1. Al3GaInSb5 (R3m, #160): GGA-PBEsol V/N 30.1 Å³/atom